Calculated properties

## Co4YBaP4 in P4/mmm, at 3 GPa
HSE06 results
bulk modulus: 139 GPa

## MnFe7 in Pmmm
r2SCAN results
bulk modulus: 155 GPa

## Al4CuNi2 in R3m
MACE-MPA-0 (machine-learned potential) results
bulk modulus: 110 GPa

## Mn5VTa4 in P4/mmm
HSE06 results
bulk modulus: 255 GPa

## 1T-PdSe2
optPBE-vdW results
bulk modulus: 54 GPa

## AuS2Cl in C2221
PET-OMat-S+D3(BJ) (machine-learned potential) results
bulk modulus: 19 GPa

## Cd5HgS5Se in Cm
PET-OMat-S+D3(BJ) (machine-learned potential) results
bulk modulus: 57 GPa

## KHCl2 in I4/mcm
LDA results
bulk modulus: 24 GPa

## SnLa4SbTe2 in P2/m, in the unit cell of La4SnAsTe2
r2SCAN results
bulk modulus: 63 GPa

## SrSe2 in C2/c
optB88-vdW results
bulk modulus: 41 GPa

## Y4SeS2 in R-3m
rVV10 results
bulk modulus: 73 GPa

## BiIn2Te in R-3m
PBEsol results
bulk modulus: 49 GPa

## Al4Cu2Ag in R-3m
PBEsol results
bulk modulus: 96 GPa

## Ga2Y2Se in R-3m
PET-MAD-S 1.6 (machine-learned potential) results
bulk modulus: 72 GPa

## MgSr2Se3 in P-3m1
HSE06 results
bulk modulus: 50 GPa

## PbFe2Ba3O9 in P-3m1
PET-OMat-S (machine-learned potential) results
bulk modulus: 105 GPa